{"compound": "CuIn2", "space_group": "Fm-3m", "method": "anisotropic Eliashberg theory in PBEsol", "critical temperature within the anisotropic Migdal–Eliashberg formalism [K]": 0.0}
{"compound": "CaAl2TaN4", "space_group": "P-3m1", "method": "r2SCAN+rVV10", "median-to-maximum ratio of the plasma frequencies along the three principal axes": 1}
{"compound": "YIrP", "space_group": "Pnma", "method": "r2SCAN, from the optical spectrum", "Drude plasma frequency [eV]": 2.96}
{"compound": "Te3Cl2", "space_group": "P21/c", "method": "r2SCAN+rVV10", "electron effective mass [m0]": 1.63}
{"compound": "KNaSO4", "space_group": "P3", "method": "a learned potential, harmonic, on a structure that the potential relaxed and DFT didn't", "wavenumber of the lowest-lying q = 0 optical phonon computed with an ML potential (negative for an unstable mode) [1/cm]": 54, "highest zone-centre mode wavenumber from an ML force field neglecting LO/TO splitting [1/cm]": 1235, "MLIP-predicted frequency of the softest cell-doubling mode (negative for an unstable mode) [1/cm]": 14, "largest imaginary phonon frequency from a machine-learning potential (given as negative, 0 if none) [1/cm]": 0, "highest phonon frequency from a machine-learned interatomic potential [1/cm]": 1277, "⟨ωph⟩ (ML potential) [1/cm]": 430}
{"compound": "CaCuZnSi2", "space_group": "I-4m2", "method": "r2SCAN+rVV10", "lowest Drude plasma frequency in any crystal direction [eV]": 4.43, "maximum plasma frequency over all directions [eV]": 5.21, "rms electron velocity at the Fermi level [10⁵ m/s]": 8.84, "ρλ figure of merit [10⁻¹⁶ Ω m²]": 18.2, "product of bulk resistivity and mean free path along the most favourable axis [10⁻¹⁶ Ω m²]": 17.2, "ρλ figure of merit along the least favorable axis [10⁻¹⁶ Ω m²]": 20.7}
{"compound": "Ba4BN3H2", "space_group": "R-3m", "method": "HSE06 hybrid DFT", "calculated min. direct gap [eV]": 2.24, "theoretical density [g/cm3]": 4.37, "energy relative to competing phases [meV per atom]": 35}
{"compound": "Ge3Cl4F4", "space_group": "C2", "method": "r2SCAN+rVV10", "V/N [Å^3/atom]": 21.6}